formula & system & functional & remark & ground-state charge state in the p-type limit (E$_F$ at the Si VBM) [e] & q at E$_F$ = E$_{CBM}$ of Si [e] \\
\hline
interstitial oxygen near the HfO$_2$/Si(001) heterointerface & interface 2 (lower (001) face of Si, against HfO$_2$), 0.6 Å into the Si, coordinated by 2 Si in charge state +2 and by 2 Si in charge state 0 & TASK & one site in one model; shallow levels aren't counted & 2 & 0.00 \\
an O vacancy with added OH near the interface of Si4O5N2 on Si(001) & 0.3 Å into the amorphous Si4O5N2 from interface 1 & r²SCAN & one site in one model; shallow levels aren't counted; a lower structure may be missing; its depth differs with its charge & 0.00 & -1 \\
an N vacancy near the interface of Si3N4 on Si(111) & 5.4 Å into the amorphous Si3N4 from interface 1, at a site bonded to 3 Si & HISS & one site in one model; shallow levels aren't counted; the defect moves or rebonds away from this site & 1 & -1 \\
interstitial Cl near the interface of HfO2/SiO2 on Si(001) (model 2) & 1.7 Å into the amorphous SiO2 from interface 4, the lower (001) face of Si against SiO2, bonded to 1 Si at charge +1, bonded to 1 Hf + 1 Si at charge -1 & TASK & one site in one model; shallow levels aren't counted; its rebonding leaves an atom further out short of a bond; its depth differs with its charge & 1 & -1 \\
H interstitial near the SiO$_2$/Si(001) interface (model 2) & 1.4 Å on the Si side of interface 1, coordinated by 2 Si at charge +1 and by 1 Si at charge -1 & r²SCAN & one site in one model; shallow levels aren't counted; includes a wider rearrangement of the stack & 1 & -1 \\
a Si vacancy near the interface of Al2O3 on Si(001) & 4.6 Å into the Si from interface 1, the upper (001) face of Si against Al2O3, at a site bonded to 4 Si & r²SCAN & one site in one model; shallow levels aren't counted; the defect moves or rebonds away from this site; a nearby site is lower; a lower state of another sort isn't counted; includes a wider rearrangement of the stack & 0.00 & -2 \\